Task: estimate the r2SCAN result for the (1 1 0) surface of B2 PdBe.
Answer: surface energy 1.8 J/m²

Q: What does r2SCAN give for the (22-1) surface of Mg16ZrTi7O32 (C2)?
A: The surface energy is 1.2 J/m².

Q: What does r2SCAN give for the (210) surface of Ni3IrGe4 (Pm) (no spin)?
A: The surface energy is 1.5 J/m².

Task: estimate the r2SCAN result for the (11-22) surface of Ba3O2Br (P-3m1).
Answer: surface energy 0.3 J/m²

Q: What does PBEsol give for the (1 3 0) surface of Sc$_5$Pd$_2$Ga$_5$ (Immm) (remark: perhaps lowered by a distortion)?
A: The surface energy is 1.4 J/m².

Task: estimate the r2SCAN result for the (100) surface of CuHg2BS4 (Pmn21).
Answer: surface energy 0.2 J/m²

Q: What does r2SCAN give for the (1 0 0) surface of LaNiGa (P2$_1$/c) (non-spin-polarized)?
A: The surface energy is 1.0 J/m².

Task: estimate the r2SCAN result for the (11-20) surface of Fe2Al (P-3m1).
Answer: surface energy 2.2 J/m²

Task: estimate the r2SCAN result for the (10$\bar{1}$1) surface of U$_2$GaAl$_3$ (R$\bar{3}$m).
Answer: surface energy 1.4 J/m²

Q: What does r²SCAN+rVV10 give for the (11$\bar{2}$0) surface of GaS (R3m)?
A: The surface energy is 1.0 J/m².

Q: What does r2SCAN give for the (1 0 1) surface of DyNbO$_4$ (I4$_1$/a)?
A: The surface energy is 1.3 J/m².

Q: What does r2SCAN give for the (1 0 $\bar{1}$) surface of Lu$_{11}$Y$_{12}$TaO$_{26}$(O$_2$)$_{11}$ (P1)?
A: The surface energy is 1.1 J/m².

Task: estimate the r2SCAN result for the (0 0 1) surface of Fe$_8$Al (I4/mmm).
Answer: surface energy 2.3 J/m²

Q: What does r2SCAN give for the (110) surface of Ti8O9 (C2/m)?
A: The surface energy is 1.1 J/m².

Task: estimate the r2SCAN result for the (1 0 1) surface of W$_2$Si (I4/mcm).
Answer: surface energy 2.6 J/m²

Q: What does r2SCAN give for the (110) surface of La4Ga6O15 (Ima2) (remark: perhaps lowered by a distortion)?
A: The surface energy is 1.4 J/m².

Q: What does r2SCAN give for the (1 0 0) surface of LiAl$_{31}$ (Pm$\bar{3}$m)?
A: The surface energy is 1.1 J/m².

Task: estimate the r2SCAN result for the (01$\bar{1}$2) surface of BiAs (R3m).
Answer: surface energy 0.3 J/m²

Q: What does r²SCAN+rVV10 give for the (1 0 1) surface of Ag$_2$CuSnS$_4$ (I$\bar{4}$2m)?
A: The surface energy is 0.6 J/m².

Q: What does r2SCAN give for the (010) surface of In5As3S3 (Pmm2)?
A: The surface energy is 0.6 J/m².

Q: What does PBEsol give for the (1 1 1) surface of Y$_2$GaSn (P2$_1$/m)?
A: The surface energy is 1.1 J/m².

Q: What does r2SCAN give for the (1 1 0) surface of AlSn$_7$O$_{16}$ (Immm)?
A: The surface energy is 1.3 J/m².

Task: estimate the r2SCAN result for the (01$\bar{1}$1) surface of Fe$_2$Ga$_3$ (P$\bar{3}$m1).
Answer: surface energy 1.4 J/m²

Q: What does r2SCAN give for the (1 0 0) surface of K$_2$CuTaO$_4$ (P4/mmm)?
A: The surface energy is 0.7 J/m².